DFT results

Task: estimate the rSCAN result for Sb substituting for Te in TaMoSe3Te (space group P3m1, no. 156) (substitution level 1/4) (remark: doubtful: it includes the strain energy of another functional's geometry).
Answer: energy of substitution 0.79 eV

Q: What does PET-OMat-S (machine-learned potential) give for Y substituting for Hf in HfZr3C4 (space group Cmmm) (under -2.4% of biaxial strain in the (110) plane, 1 in 4)?
A: The energy of substitution is 2.28 eV.

Task: estimate the DFT (LDA) result for As substituting for P in P (space group Cmce) (1 in 24).
Answer: energy of substitution 0.19 eV

Task: estimate the SCAN result for In substituting for Ge in manganese metagermanate ilmenite (substitution level 1/8) (remark: doubtful: it includes the strain energy of another functional's geometry).
Answer: energy of substitution 0.78 eV

Task: estimate the DFT-PBE result for B substituting for C (next to 3 Nb and 3 Ti) in TiNb3Al2C2 (space group P3m1, no. 156) (substitution level 1/8).
Answer: energy of substitution 0.83 eV

Q: What does PET-OMat-S (machine-learned potential) give for Ti substituting for In in Ba3In2O5F2 (space group I4/mmm, no. 139) (substitution level 1/4)?
A: The energy of substitution is -4.04 eV.

Task: estimate the DFT-r2SCAN result for Sn substituting for Al in RuCuAl2 (space group P4/mmm, no. 123) (substitution level 1/16) (remark: doubtful: it includes the strain energy of another functional's geometry).
Answer: energy of substitution 1.60 eV

Q: What does DFT-PBEsol give for S substituting for N in Zr3CN (space group R3c, no. 161) (substitution level 1/6)?
A: The energy of substitution is 0.81 eV.

Q: What does MACE-MPA-0 (machine-learned potential) give for Si substituting for N in Ga4P3N (space group P-43m, no. 215) (substitution level 1/4)?
A: The energy of substitution is 0.09 eV.

Task: estimate the MACE-MPA-0 (machine-learned potential) result for W substituting for Zr in ordered Hf0.25Zr0.25Ti0.5N (space group Pmmm, no. 47) (substitution level 1/4).
Answer: energy of substitution 2.76 eV

Task: estimate the MACE-MPA-0+D3(BJ) (machine-learned potential) result for Tl substituting for Sn in a sheet of SnSb2Te4 (under +1% of biaxial strain in its plane, 1 in 4).
Answer: energy of substitution 0.22 eV

Task: estimate the PET-OMat-S (machine-learned potential) result for Cd substituting for Ag in AgAu (space group R-3m, no. 166) (substitution level 1/16).
Answer: energy of substitution -0.24 eV

Task: estimate the DFT-PBE result for Zr substituting for Ti in Ti6Ir7Al16 (space group Fm-3m, no. 225) (substitution level 1/6).
Answer: energy of substitution -0.49 eV

Q: What does PET-OMAD-S (machine-learned potential) give for Cd substituting for Al (next to 1 Ag and 4 Al) in La2AuAgAl6 (space group Cmm2) (1 in 18)?
A: The energy of substitution is 0.35 eV.

Q: What does DFT-PBEsol give for Cd substituting for Al (site 2 of 3) in alumina (Al2O3) (space group R-3, no. 148) (substitution level 1/16) (remark: doubtful: it includes the strain energy of another functional's geometry)?
A: The energy of substitution is 7.94 eV.

Task: estimate the DFT-PBEsol result for Sr substituting for Ba in BaRh2 (space group Fd-3m) (1 in 8).
Answer: energy of substitution -0.34 eV

Task: estimate the RPBE result for Ga substituting for Cd in CdZn3Se4 (space group P-43m) (1 in 4) (remark: doubtful: it includes the strain energy of another functional's geometry).
Answer: energy of substitution 0.88 eV

Task: estimate the DFT-PBE result for As substituting for Ge in ordered Si1.5Ge0.5C (space group P3m1, no. 156) (substitution level 1/4) (remark: doubtful: it includes the strain energy of another functional's geometry).
Answer: energy of substitution 1.10 eV

Q: What does MACE-MPA-0 (machine-learned potential) give for Cu substituting for Mn in MnBi2Te4 (space group R-3m, no. 166) (substitution level 1/4) (remark: doubtful: it includes the strain energy of another functional's geometry)?
A: The energy of substitution is 0.35 eV.

Task: estimate the PET-OMat-S (machine-learned potential) result for Ga substituting for Pt in orthorhombic platinum silicide (space group Pnma, no. 62) (substitution level 1/16).
Answer: energy of substitution 2.48 eV

Q: What does rev-vdW-DF2 give for In substituting for Ge (site 5 of 7) in Ge7C (space group P3m1, no. 156) (substitution level 1/28) (remark: doubtful: it includes the strain energy of another functional's geometry)?
A: The energy of substitution is 0.97 eV.

Q: What does DFT-r2SCAN give for F substituting for O (site 3 of 4) in ordered Zr0.25Hf0.75O2 (space group P2/m, no. 10) (substitution level 1/16)?
A: The energy of substitution is 1.24 eV.

Q: What does MACE-MPA-0 (machine-learned potential) give for Sb substituting for Se in MoReS3Se (space group P3m1) (1 in 4) (remark: doubtful: it includes the strain energy of another functional's geometry)?
A: The energy of substitution is -0.03 eV.

Q: What does DFT-PBEsol give for Si substituting for P in wurtzite aluminum phosphide (substitution level 1/18)?
A: The energy of substitution is 2.63 eV.